compound	space group	functional	result
monoclinic NaOH	P21/m	PBE+D3	calculated E_gap 3.10 eV
orthorhombic Hg₃Se₂Te	Imm2	SevenNet-l3i5 (machine-learned potential)	formation energy -0.19 eV atom⁻¹